pristine Cu2O (111) facet, surface Cu atom (bonded to O, and to N of the adsorbate; 0.3 Å below the adsorbate-free surface's top heavy atom) beside intact adsorbed SiMe3(NMe2), coverage 0.81 per nm² | r2SCAN+rVV10 (remark: another termination may be more stable; the surface is metastable, as it has a lower form) | bond length Cu-O 1.88 Å | bond length Cu-N (to the adsorbate) 1.97 Å